compound  symmetry  system  method  remark  result
NbMo2SSe5  Cm  sheet, 2 layers  vdW-DF2  -  work function 5.72 eV
B2 La1 Mn1 Ti1  #22  -  PBEsol  -  mean atomic volume 14.7 Å³ per atom
Ag1 Co1 Hf4  #123  -  MACE-MPA-0 (machine-learned potential)  -  lowest optical-branch frequency at the BZ center (negative for an imaginary mode) 50.47 cm^-1
PdAuAg4  C2/m  (100) surface, 4.3 Å film  r²SCAN  -  γ_surf 1.11 J m-2
Co4 Cu1 Ni1 (11-20)  #156  d_slab = 4.9 Å  vdW-DF  -  computed band gap 0.00 eV
Ni1 Pt1 Ta4  #124  -  r2SCAN+rVV10  -  E_form -0.34 eV atom⁻¹
La6 P2 Se3 Si1  #12  neutral P monovacancy, 36-atom simulation cell, with respect to the elemental phases  PET-OMat-S (machine-learned potential)  -  defect formation enthalpy ΔHf 3.90 eV
As2 B4 Ga1 P2 Sb1  #1  -  optPBE-vdW  doubtful: it includes the strain energy of another functional's geometry  energy of mixing ΔE_mix (reference states: GaB4P4Sb and GaB4As4Sb, both in space group I-4) 3.427 meV atom⁻¹
Al5 As5 In2 Sb2  #8  neutral Sb monovacancy (site 2 of 2), 42 atoms/cell  HSE06  doubtful  computed maximum gap around the Fermi energy 0.355 eV; total magnetization of the cell 1 μ_B
Mn3Fe3Ni  R3m  neutral Mn-on-Ni antisite, 28-atom cell, from the pure elements  HSE06  doubtful: it includes the strain energy of another functional's geometry  defect formation enthalpy ΔHf 1.03 eV
CdGa2SnO6  C2/c  (001) surface, 5.5 Å film  r²SCAN  -  γ_surf 0.82 J m-2
As1 C1 Sb2 Zr4 (11-20)  #164  d_slab = 5.4 Å  r²SCAN  -  work function 3.99 eV